Simulation summary

Compound	Case	Functional	Remark	Segregation energy at the most stable site, relative to a substitutional site in bulk Mo (negative = favorable segregation) [eV]
Li segregant at the Σ3 (111)[11̄0] STGB in bcc Mo	area per solute atom of 0.69 nm²	RPBE	the same calculation in r2SCAN missed its lab check	-0.36